First-principles data

| formula | symmetry | system | method | strain normal to the (001) plane [%] |
|---|---|---|---|---|
| HfTa2Nb2N5 | I4mm | -1.6% biaxial strain in the (001) plane | GGA-PBEsol | 0.728 |
| ordered Hf0.8Zr0.2N | I4/mmm | -2% biaxial strain in the (001) plane | r²SCAN | 0.879 |